Calculated properties

According to GFN1-xTB (tight binding), AlB₃N₄ in Imm2 (remark: doubtful: it relaxed to a cell whose proportions differ from the given one's by over 8%) has a mean electron mass of 1.22 m_e. According to GFN1-xTB (tight binding), W2Se3S in Cm (-3% biaxial strain in the (100) plane) (remark: doubtful) has a mean electron mass of 0.51 m_e. At the DFT-PBEsol level, the tin oxide SnO₂ in C2 (+2% biaxial strain in the (001) plane, other dimensions held) shows a mean electron mass of 0.55 m_e. As measured, unstrained SnO2 (rutile, P42/mnm) has an electron mass of 0.24 m_e. At the DFT-PBEsol level, Li4AgCuP2 in R3m shows a mean electron mass of 0.10 m_e. At the DFT-PBE level, the zinc tin oxide ZnSnO₃ in C2/m (-1% uniaxial strain along [010]) shows a mean electron mass of 0.17 m_e. According to DFT (r2SCAN), ZnSiCl₆ in P3 has a mean electron mass of 1.43 m_e. According to PBE+D3(BJ), Ga2AlP3 in P3m1 has a mean electron mass of 0.38 m_e. According to optB88-vdW, CsKHCl in P4mm (+2.4% uniaxial strain along [001]) has a mean electron mass of 0.87 m_e. According to PBE+D3(BJ), HfZrS4 in P-3m1 (-2.4% uniaxial strain along [1-100], other dimensions held) has a mean electron mass of 0.49 m_e. According to r²SCAN+D3(BJ), beta-GeBr₄ (at 1 GPa) (remark: doubtful) has a mean electron mass of 0.90 m_e. At the PBEsol+D3(BJ) level, ordered AlTe₀.₅Se₀.₅ in R3m shows a mean electron mass of 0.34 m_e. According to DFT-PBE, the barium aluminum niobium oxide Ba₂AlNbO₆ in Fm3̄m (remark: doubtful) has a mean electron mass of 1.02 m_e.